Calculated properties

cathodic reaction of [Pt(OH)5(H2O)]⁻ with 2 H⁺ and 2 e⁻ to give [Pt(OH)3(H2O)]⁻ and 2 H2O in aqueous media by PBE0-D3(BJ)/SMD//B3LYP-D4 with 12 explicit outer waters (remark: the method's mean absolute error on like measurements is 0.19 V) → standard electrode potential vs SHE 0.84 V
aqueous half-reaction [SnF2(OH)2(H2O)2] + 2 e⁻ ⇌ [SnF2(OH)2]²⁻ + 2 H2O by r²SCAN-D4/SMD//B3LYP-D4 with no outer waters and a literature proton hydration energy (remark: the same calculation in ωB97M-V/SMD missed its lab check; the method's mean absolute error on like measurements is 0.26 V) → standard electrode potential vs SHE -0.52 V
aqueous half-reaction [Cu(C2H7NO)2(H2O)2]²⁺ + e⁻ ⇌ [Cu(C2H7NO)2]⁺ + 2 H2O, ligand, in any protonation state: ethanolamine by ωB97M-V/SMD//B3LYP-D4 with no outer waters and a literature proton hydration energy (remark: this method missed its lab check; the method's mean absolute error on like measurements is 0.49 V) → standard electrode potential vs SHE 0.50 V
aqueous half-reaction [Cu(NH3)3(H2O)2]²⁺ + e⁻ ⇌ [Cu(NH3)3]⁺ + 2 H2O by r²SCAN-D4/SMD//B3LYP-D4 with no outer waters and a literature proton hydration energy (remark: the same calculation in ωB97M-V/SMD missed its lab check; the method's mean absolute error on like measurements is 0.26 V) → standard electrode potential vs SHE 0.10 V
cathodic reaction of [SbCl(OH)5]⁻ with 2 H⁺ and 2 e⁻ to give [SbCl(OH)3]⁻ and 2 H2O in aqueous media by ωB97M-V/C-PCM//B3LYP-D4 with no outer waters (remark: the same calculation in ωB97M-V/SMD missed its lab check) → standard electrode potential vs SHE 0.63 V
addition of one electron and one H⁺ to [VOCl(OH)(H2O)3]⁺ to give [VOCl(H2O)4]⁺ in aqueous solution by PBE0-D3(BJ)/SMD//B3LYP-D4 with no outer waters (remark: the same calculation in ωB97M-V/SMD missed its lab check; the method's mean absolute error on like measurements is 0.38 V) → standard electrode potential vs SHE 1.46 V
aqueous half-reaction [Cu(OH)3(H2O)] + e⁻ ⇌ [Cu(OH)3(H2O)]⁻ by ωB97M-V/C-PCM//B3LYP-D4 with no outer waters and a literature proton hydration energy (remark: the same calculation in ωB97M-V/SMD missed its lab check) → standard electrode potential vs SHE 1.34 V
the aqueous half-reaction [Sn(OH)2(H2O)4]²⁺ + 2 e⁻ ⇌ [Sn(OH)2(H2O)] + 3 H2O by ωB97M-V/SMD//B3LYP-D4 with 12 explicit outer waters (remark: the method's mean absolute error on like measurements is 0.19 V) → standard electrode potential vs SHE -0.07 V
electrochemical reduction of [Pd(OH)3(H2O)3]⁺(aq) by 2 e⁻ to give [Pd(OH)3(H2O)]⁻(aq) with loss of 2 H2O by PBE0-D3(BJ)/SMD//B3LYP-D4 with no outer waters and a literature proton hydration energy (remark: the same calculation in ωB97M-V/SMD missed its lab check; the method's mean absolute error on like measurements is 0.38 V) → standard electrode potential vs SHE 1.11 V
aqueous half-reaction [Au(OH)3(H2O)] + 2 H⁺ + 2 e⁻ ⇌ [Au(OH)(H2O)] + 2 H2O by PBE0-D3(BJ)/SMD//B3LYP-D4 with 12 explicit outer waters (remark: the method's mean absolute error on like measurements is 0.19 V) → standard electrode potential vs SHE 1.22 V
aqueous half-reaction [Ce(C2O4)(H2O)6]²⁺ + e⁻ ⇌ [Ce(C2O4)(H2O)6]⁺, ligand, in any protonation state: oxalate by LC-ωPBE-D3(BJ)/SMD//B3LYP-D4 with no outer waters and a literature proton hydration energy (remark: the same calculation in ωB97M-V/SMD missed its lab check; the method's mean absolute error on like measurements is 0.44 V) → standard electrode potential vs SHE 2.47 V
cathodic reaction of [SnCl2(OH)3(H2O)]⁻ with 2 H⁺ and 2 e⁻ to give [SnCl2(OH)]⁻ and 3 H2O in aqueous media by PBE0-D3(BJ)/SMD//B3LYP-D4 with 12 explicit outer waters (remark: the method's mean absolute error on like measurements is 0.19 V) → standard electrode potential vs SHE 0.30 V
aqueous half-reaction [Co(C2H4NO2)(H2O)4]²⁺ + e⁻ ⇌ [Co(C2H4NO2)(H2O)4]⁺, ligand, in any protonation state: glycinate by ωB97M-V/SMD//B3LYP-D4 with no outer waters and a literature proton hydration energy (remark: this method missed its lab check; the method's mean absolute error on like measurements is 0.49 V) → standard electrode potential vs SHE 1.87 V
addition of one electron and one H⁺ to [MoO2(OH)(H2O)3]⁺ to give [MoO(OH)2(H2O)3]⁺ in aqueous solution by ωB97M-V/C-PCM//B3LYP-D4 with no outer waters (remark: the same calculation in ωB97M-V/SMD missed its lab check) → standard electrode potential vs SHE 0.41 V
aqueous half-reaction [Pt(OH)4(H2O)2] + 2 H⁺ + 2 e⁻ ⇌ [Pt(OH)2(H2O)2] + 2 H2O by r²SCAN-D4/SMD//B3LYP-D4 with no outer waters (remark: the same calculation in ωB97M-V/SMD missed its lab check; the method's mean absolute error on like measurements is 0.26 V) → standard electrode potential vs SHE 0.75 V
the aqueous half-reaction [Ru(C2O4)(H2O)4]⁺ + e⁻ ⇌ [Ru(C2O4)(H2O)4], ligand, in any protonation state: oxalate by PBE0-D3(BJ)/SMD//B3LYP-D4 with no outer waters and a literature proton hydration energy (remark: the same calculation in ωB97M-V/SMD missed its lab check; the method's mean absolute error on like measurements is 0.38 V) → standard electrode potential vs SHE 0.12 V